DFT results

With PBE0-D3(BJ)//ωB97X-D3(BJ), we obtain for the gas-phase dissociative ionization e⁻ + BCl(OH)2 → BCl(OH) + OH⁺ + 2 e⁻ (remark: not checked against measurements) a thermochemical threshold energy at 0 K of 19.07 eV.